Simulation summary

Within DFT (r2SCAN), Ba2Zn2PBiO (space group Cm) is found to have an a-axis length of 12.52 Å, a cell length b of 4.227 Å, a cell length c of 7.694 Å, a calculated density of 6.412 g/cm³, an average nearest-neighbour interatomic distance of 2.437 Å and an angle between the a and c axes of the conventional cell of 122.7 deg.